1. cyclo[C(CH2CH3)CH2CH2CHCHCH]_ads → cyclo[C(CH2CH3)CH2CHCHCHCH]_ads + H_ads at the ruthenium (0001) surface: rev-vdW-DF2 stretched C-H bond length in the TS geometry (bond breaking) 1.38 angstrom, ν‡ (magnitude of the imaginary frequency, fixed slab) 542 1/cm, Q_ads^TS (Bader, net) -0.40 e, ZPE correction to the forward barrier -0.13 eV
2. 1,3-CHD_ads → cyclo[CH2CHCHCHCHCH]_ads + H_ads on the (211) facet of Rh, chd: 1,3-cyclohexadiene: rev-vdW-DF2 stretched C-H bond length in the TS geometry (bond breaking) 1.46 angstrom, ν‡ (magnitude of the imaginary frequency, fixed slab) 646 1/cm, Q_ads^TS (Bader, net) -0.02 e, ZPE correction to the forward barrier -0.16 eV
3. dissociation of adsorbed CH2CHCCH2 into adsorbed CH2CHCCH and H on Ir(211): rev-vdW-DF2 stretched C-H bond length in the TS geometry (bond breaking) 1.40 angstrom, ν‡ (magnitude of the imaginary frequency, fixed slab) 575 1/cm, Q_ads^TS (Bader, net) -0.39 e, ZPE correction to the forward barrier -0.17 eV
4. the reaction CH2CH* + O* → CH2C* + OH* on Mo(111): rev-vdW-DF2 stretched C-H bond length in the TS geometry (bond breaking) 1.37 angstrom, d_TS(H-O), forming bond 1.32 angstrom, ν‡ (magnitude of the imaginary frequency, fixed slab) 1363 1/cm, Q_ads^TS (Bader, net) -1.87 e, ZPE correction to the forward barrier -0.14 eV